Simulation summary

Formula; Symmetry; System; Theory; Remark; Transition level above valence band (0/-1) [eV]; Pressure coefficient of the transition level's height above the valence band (0/-1) [meV/GPa]; Pressure coefficient of the transition level's depth below the conduction band (0/-1) [meV/GPa]
α-Al2O3; R-3c; Hf on Al's site next to Zr on Al's site, in its lowest form at each charge; DFT (r2SCAN); "its two charges lie on unlike sites or axes; not checked against measurements"; 5.97; 22; 28